Calculated properties

- hydroxylated wurtzite ZnO(10-10), with 3.0 terminal OH, 3.0 bridging OH and 3.0 H2O per nm², reaction O-H* + MoO2Cl2 → O-MoO2Cl* + HCl (first ligand exchange), lateral cell size 1.34 nm²: r²SCAN+rVV10 (remark: not checked against measurements; includes a rearrangement of the surface; other bonds change too) ΔE_ads of the pre-reaction complex (negative when bound) -1.34 eV
- clean (11-20) surface of the 4H polytype of SiC, reacted SiMe3Cl (split into C2H6ClSi (on C and Si) and CH3 (on Si)), adsorbed at an areal density of 0.93/nm²: r²SCAN on r²SCAN+rVV10 geometries (remark: other products may be lower) E_vac(with adsorbate) − E_vac(without adsorbate) -1.02 eV
- protonolysis reaction Ta(NH2)2I3(g) + NH3(g) → Ta(NH2)3I2(g) + HI(g): CCSD(T)//ωB97X-D3(BJ) (remark: the same calculation in ωB97M-V missed its lab check on activation energies; the saddle lies below the separated products; its basis overbinds saddles with such heavy atoms, so the barrier is probably too low) activation enthalpy ΔH‡ at 298 K for the singlet pathway from isolated reactants 23.4 kJ mol⁻¹
- TiN(100) (clean surface), N atom (in C9H24N3Zr; bonded to 2 C and Zr, and to Ti of the surface; one of 2 alike) of the adsorbed product of the step Zr(NEtMe)4 → Zr(NEtMe)3* + NEtMe*, adsorbed at an areal density of 0.86/nm²: PBEsol ΔSCF on r²SCAN+rVV10 geometries (remark: its lab check passed, but had no case like this; the product may have lower forms; the hole is probably overscreened in this small cell) N 1s BE (vs. E_F, one-point calibration to experiment) 399.12 eV, N 1s binding energy shift relative to the substrate peak 1.69 eV
- B on Si's site with added H near the interface of HfO2/SiO2 on Si0.75Ge0.25(001) strained to Si, 7.3 Å into the Si0.75Ge0.25 from interface 1, the upper (001) face of Si0.75Ge0.25 against SiO2: HISS (remark: one site in one model; not checked against measurements) passivation reaction energy E_r (products minus reactants) using H2 molecules as the reference, with the Fermi level halfway between the Si0.75Ge0.25 band edges 0.52 eV
- zircon-type hafnium silicate, silicon-site phosphorus paired with hafnium-site titanium, charge -3, spin 1, about C1 symmetry, nucleus: Hf with 8 O at 2.11 to 2.35 Å, 3.55 Å from the atom with the most spin: DD-PBE0 on HSE06 geometries (remark: hardly checked against measurements for such a metal; the isotropic part lacks core polarization) isotropic component of the ¹⁷⁷Hf hyperfine tensor 4.72 MHz, ¹⁷⁷Hf dipolar HFC A_dip (A∥ = A_iso + 2A_dip) -0.12 MHz
- TiCl4 adsorbed on Al-terminated Al3Ti(110) precovered with 5.7 C2H5 per nm², 1.4 nm² cell: rev-vdW-DF2 longest Ti-Cl bond length in the adsorbate 2.19 Å
- initially clean GaAs(110) after adsorption of 4.4 F atoms per nm², reaction F(g) → F(surface), A = 1.35 nm² per surface cell: HSE06//r²SCAN+rVV10 (remark: r2SCAN+rVV10 missed its lab check on metals; a rebuilt layer, which a real surface needn't reach) ΔE_r averaged over coverage from 0 to this value -4.13 eV